First-principles data

At the DD-PBE0 on r2SCAN geometries level, Al_i in amorphous Ta₃N₅ (E_F at midgap) (remark: not checked against measurements; a learned potential made the glass) shows a most stable charge state of 3 e.
According to r2SCAN-D4//ωB97X-D3(BJ), the gas-phase dissociative ionization e⁻ + InCl2(SMe) → InCl(SMe) + Cl⁺ + 2 e⁻ (remark: not checked against measurements) has a thermochemical threshold energy at 0 K of 16.74 eV.
At the transition-state theory on rev-vdW-DF2//r2SCAN+rVV10 level, the reaction [C4H7O]* + MoCl5 → Cl* + [C4H7O]MoCl4* at a full inhibitor layer of butanal (bound by butanal → C4H7O* + ½ H2; 5.6 per nm²), less one molecule per cell, on clean (100) surface of TiN (10 Pa gas pressure, 1.78 nm² cell) (remark: not checked against measurements; an upper limit; in the adsorbed product the ligand only bridges to the surface; its electronic state is in doubt; other bonds change too; the adsorbed precursor is ionized, so this holds only at about one per cell; with estimated vibrations) shows a log10 of the net rate per site in s⁻¹, ignoring competing reactions (250 °C) of 4.1, a log10 of the net rate per site in s⁻¹, ignoring competing reactions (400 °C) of 4.0 and a log10 of the net rate per site in s⁻¹, ignoring competing reactions (550 °C) of 1.0.
According to a collision-limit estimate on PBE0-D3(BJ), the gas-phase reaction [ZnMe(OH)]2 → 2 ZnMe(OH) (remark: not checked against measurements) has a log10 of an upper bound on the high-pressure rate constant in s⁻¹ (200 °C) of 3.3, a log10 of an upper bound on the high-pressure rate constant in s⁻¹ (300 °C) of 5.8 and a log10 of an upper bound on the high-pressure rate constant in s⁻¹ (400 °C) of 7.6.
According to LAK on r2SCAN geometries, an O atom (bonded to 2 Ga and 2 Zn; 3.65 Å from the defect) at interstitial H (charge -1; as H on metal; nearest metals Zn at 1.6 Å, Ga at 2.4 Å, Zn at 2.8 Å, Zn at 2.9 Å and Zn at 3.0 Å) in amorphous oxide with a metal composition of In:Ga:Zn = 1:3:6 (remark: such values missed their lab check; a learned potential made the glass; usually not the lowest form at this charge) has a quadrupole coupling C_Q of ¹⁷O of 4.08 MHz.
At the r2SCAN+rVV10 level, a RuAl(001)/BaTiO₃(001)/RuAl(001) capacitor (P4mm film, Ru-terminated electrodes) under short-circuit boundary conditions (16 cation planes thick, ending in TiO2 below and BaO above, CsCl-type RuAl strained to fit the film, abrupt single-domain model, polarized toward the top interface) (remark: not checked against measurements; the electrode is strained by up to 5.9%; carriers spilled into the film in r2SCAN+rVV10, so barriers and fields reflect a pinned band edge, not the interface) shows an out-of-plane electric field in the film (negative if it opposes the polarization) of -2.5 MV/cm.
According to DFT-r2SCAN, B1-phase Al₀.₆₇Sc₀.₃₃N with Mg occupying 8.33% and Hf occupying 8.33% of cation sites (relaxed lattice parameters and positions (zero stress), one Al₂₄Sc₁₆Hf₄Mg₄N₄₈ SQS, no configurational averaging) (remark: not checked against measurements) has a lattice constant a of 4.291 Å.
At the r2SCAN+rVV10 level, a freestanding (100)-oriented antipolar Pbca HfO₂ thin film with a thickness of 6 cation layers (indexed with a = 10.0 Å, b = 5.2 Å, c = 5.0 Å, coverage of 2 NH₃ per 26 Å² on each surface) (remark: not checked against measurements) shows a surface stress along the cell's 5.04 Å edge (positive if tensile) of -0.68 N/m, a surface stress perpendicular to the cell's 5.04 Å edge (positive if tensile) of -1.63 N/m and a magnitude of the shear surface stress along the cell's 5.04 Å edge of 0.00 N/m.
At the ωB97M-V/C-PCM//B3LYP-D4 level, Ge-Ge bond cleavage by HF in the germanium cluster model Ge(GeH₃)₂(OH)-GeH₃ in water (reactants plus 3 explicit H2O, etchant conc. 1 M, direct non-adduct route) (remark: this method missed its lab check; in ωB97M-V/SMD it lies below a neighboring minimum, so is no barrier from that side) shows a Gibbs energy of the second transition state relative to the separated reactants (H transfer, 25 °C) of 134.1 kJ/mol.
According to vdW-DF2, HfCp2Cl2 adsorbed on Mo(110), with half a layer of O in threefold hollows (2×1) (coverage 0.89 × 10¹⁴ cm⁻², molecular state) has a shortest bond from adsorbate Hf to surface O of 2.21 Å.
According to LAK + Boltzmann transport with a constant mean free path, D019 Cd₃Mg (r2SCAN-optimized geometry) (remark: the same calculation in r2SCAN missed its lab check) has an apparent carrier density from the size of the mean Hall coefficient at 295 K of 17.6 ×10²² cm⁻³ and a Hall mobility at 295 K per nm of mean free path of 0.253 cm²/(V s).
According to r2SCAN+rVV10, the reaction Si-N + H2 → Si-H + H-N of one molecule with one Si-N bond in a-Si₃N₄ (single typical site: bond length 1.75 Å, Si under attack with 4 N neighbors, departing N with 3 Si neighbors and angles to the bond of 113° and 123°) (remark: this method missed its lab check on reaction energies; a learned potential made the glass; the attacked bond doesn't fully break) has a free energy of reaction (each gas at 1 bar, 25 °C) of 1.70 eV, a free energy of reaction (each gas at 1 bar, 400 °C) of 2.22 eV and a free energy of reaction (each gas at 1 bar, 900 °C) of 2.93 eV.
According to r2SCAN on HSE06 geometries, Cr on Si's site in 4H-SiC (P63mc) (4H polytype, charge -1, spin 3/2, on the quasi-cubic site of Si, about Cs symmetry, nucleus: Si with 4 C at 1.86 to 1.91 Å, 3.13 Å from the atom with the most spin) has a net spin on the atom (in its Voronoi cell) of 0.025 electrons.
At the RPBE//r2SCAN+rVV10 level, the reaction O-H* + SiMe3(OEt) → O-SiMe2(OEt)* + CH4 (first ligand exchange) on SiO₂(101) surface (α-cristobalite) bearing 4.9 OH/nm² as single silanols (A = 1.63 nm² per surface cell) (remark: not checked against measurements) shows an adsorption energy before reaction (negative if bound) of 0.03 eV, a reaction energy (from the separated reactants to the separated products) of -1.20 eV, a reaction energy (from the separated reactants to the adsorbed products, before desorption) of -1.03 eV and a desorption energy of the gaseous product of -0.18 eV.
According to r2SCAN ΔSCF on r2SCAN+rVV10 geometries, a bare TiC (100) substrate (remark: its lab check passed, but had no case like this; its calibration, in a metal, may not carry over) has a core-level Ti 2p3/2 binding energy (interior line, in the bulk, from the Fermi level, calibrated to one measured line) of 454.34 eV.
According to rev-vdW-DF2, decomposition of surface-bound RuCl(CO) to RuCl* and CO* on Ru/Si-terminated CsCl-type RuSi (110) has a Ru-C distance in the transition state (breaking bond) of 2.41 Å, a magnitude of the transition state's imaginary frequency (rigid slab) of 107 cm-1, a net Bader charge on the adsorbate in the transition state of -1.15 e and a zero-point correction to the forward barrier of -0.03 eV.
At the DFT-PBEsol level, the band of the antisymmetric Ge-H stretch of GeH3 bonded to Ge (2 modes per cell) at the reacting site after the step GeH4(g) → GeH3* + H* (at the two atoms of one dimer (bare Si and bare Ge)) on otherwise hydrogen-saturated 2×1 silicon (001) surface (in-plane cell area of 2.4 nm²) (remark: the product may have lower forms) shows a mean length of the stretching bonds of 1.536 Å.
According to optB88-vdW//rev-vdW-DF2, CH₃C(CH₃)NCHCH* dissociation to CH₃CCH₃* + CHCHN* on NiSi₂(111)-Si (remark: the same calculation in rev-vdW-DF2 missed its lab check) has an activation barrier from the adsorbed reactant of 0.61 eV.
At the ωB97M-V//ωB97X-D3(BJ) level, gas-phase fragmentation of the MoBr₃⁻ anion to Br⁻ and neutral MoBr₂ (remark: not checked against measurements) shows a dissociation energy at 0 K of 2.74 eV.
According to DFT-r2SCAN, the (211) surface of CaF2 (Fm-3m) (fluorite-type structure, 15.5 Å slab, relaxed in the 1×1 cell, cut between atomic planes 1.11 Å apart, with Ca and F outermost on both sides, for the Ca atom 0.92 Å below the outermost atom) (remark: may depend on the slab's thickness) has an outward displacement from the bulk site of 0.12 Å, a lateral displacement from the bulk site of 0.27 Å, a Bader charge of 1.69 e and a shortest Ca-F distance of 2.216 Å.
At the r2SCAN + a Boltzmann size-effect model level, C54 TiGe2 (Fddd) ((010) top surface, current in that plane and perpendicular to [100], single crystal with fully diffuse surfaces, with a the shortest axis and c the longest) (remark: not checked against measurements; its bulk resistivity comes from a calculation that missed its lab check) shows a thin-film resistivity at 295 K (5 nm thick) of 22.0 μΩ cm, a thin-film resistivity at 295 K (10 nm thick) of 17.9 μΩ cm and a thin-film resistivity at 295 K (20 nm thick) of 15.7 μΩ cm.
According to rev-vdW-DF2, *SiBr₂Cl₂ → *SiBrCl₂ + *Br on Mo₅Si₃(110) (Si-terminated) (remark: not checked against measurements) has a reaction energy (each species adsorbed separately) of -1.84 eV.
According to RPBE, cubic AgAuZn₂ (Fm-3m) (remark: not checked against measurements) has a product ρλ of resistivity and mean free path (constant mean free path) of 8.85 ×10⁻¹⁶ Ω m².
According to r2SCAN + Boltzmann transport with a constant mean free path, orthorhombic Ge₂IrY (Immm) (structure optimized with r2SCAN, axes chosen so that c > b > a) (remark: this method missed its lab check; so anisotropic that a polycrystal's value can lie far from the mean) has an apparent carrier density from the size of the mean Hall coefficient at 295 K of 1.30 ×10²² cm⁻³ and a Hall mobility at 295 K per nm of mean free path of 1.85 cm²/(V s).
At the DD-PBE0 level, an H-occupied O vacancy in amorphous In-Ga oxide with In:Ga = 1:1 (average over sites) (remark: a learned potential made the glass; not checked against measurements; in r2SCAN it would probably ionise first at some sites) shows a lowest single-hop barrier (charge +1, from H on metal to a hydroxyl) of 1.22 eV and a lowest single-hop barrier (charge +1, H moves among the metals) of 1.59 eV.
According to PBE0-D3(BJ), the gas-phase reaction SnCl(OiPr)3 → Sn(OiPr)3 + Cl has a Sn-Cl distance to the leaving ligand in the reactant of 2.326 Å, a total Wiberg-Mayer bond order to the leaving ligand of 0.78, a relaxed force constant of the bond that breaks of 212 N/m, a Bader charge on the leaving ligand in the reactant of -0.59 e and an electronic dissociation energy to unrelaxed fragments of 387 kJ/mol.
According to HSE06 ΔSCF on r2SCAN geometries, a pair made of O-site C and Zr-site Ge in m-zirconia (charge -2, on the O site with 4 Zr at 2.15 to 2.27 Å, atom: Ge with 3 O at 1.82 to 1.93 Å and 1 C at 1.90 Å, part of the defect) (remark: such values missed their lab check) has a core-level Ge 2p binding-energy shift (relative to Ge on Zr's site at charge 0) of -1.27 eV.
At the ωB97M-V//ωB97X-D3(BJ) level, the gas-phase dissociative ionization e⁻ + CH2=C=CH2 → CH2C≡CH⁺ + H + 2 e⁻ (parent molecule: allene) shows a thermochemical threshold energy at 0 K of 12.49 eV.
According to DFT-r2SCAN, a freestanding 0.72 nm (100) film of cubic Cu (copper) (Fm-3m) (4 atomic layers thick, top surface covered by an ordered chlorine overlayer at 7.8 atoms nm⁻²) has a density of states at the Fermi level (per atom of the conductor) of 0.341 states/(eV atom).
At the PBE0-D3(BJ) level, the gas-phase reaction HfI2 → HfI + I (remark: not checked against measurements; spin-orbit coupling is treated only roughly) shows a bond dissociation enthalpy at 298 K of 378.4 kJ/mol and a reaction entropy at 298 K and 1 bar of 130 J/(mol K).
At the transition-state theory on r2SCAN+rVV10 level, the reaction Hf(NMe2)4 → C8H23HfN4* + H* (by C-H scission; Hf(NMe2)4 = tetrakis(dimethylamido)hafnium) at a full inhibitor layer of aniline (bound by aniline → C6H6N* + H*; 4.5 per nm²), less one molecule per cell, on pristine C54-TiSi₂(001) (10 Pa gas pressure, 1.57 nm² cell) (remark: not checked against measurements; assumes that the H is carried off; other bonds change too; the inhibitors move aside, over an unknown barrier; the slab has a lower form; with estimated vibrations) shows a log10 of the net rate per site in s⁻¹, ignoring competing reactions (150 °C) of -21.6, a log10 of the net rate per site in s⁻¹, ignoring competing reactions (250 °C) of -18.9 and a log10 of the net rate per site in s⁻¹, ignoring competing reactions (350 °C) of -17.0.
According to RPBE on rescaled rev-vdW-DF2 geometries, Ir(111) with subsurface interstitial F (1.7 fluorine atoms per nm², in the most stable of the sites lying 2.15 to 4.3 Å under the surface) (remark: the same calculation in rev-vdW-DF2 missed its lab check on pure metals) has an absorption energy (F taken from gaseous HF minus ½ H2, negative if exothermic) of 6.94 eV and an energy relative to F on the surface of 6.51 eV.